DFT results

With rev-vdW-DF2, we obtain for an ordered monolayer of the phosphonic acid C8H19O3P (R-PO(OH)2 → RPO3H* + ½ H2, R = octyl) on bare (111)-oriented palladium surface (5.09 molecules/nm², 1 per cell) (remark: not checked against measurements; r2SCAN+rVV10's magnetism here may be an artefact) a reaction energy per molecule relative to the uncoated surface and gas-phase molecules (negative = favorable) of -1.42 eV, an area-normalized reaction energy with respect to the uncoated substrate and the vapor (negative values favorable) of -7.2 eV/nm² and a substrate work function before coating of 5.60 eV.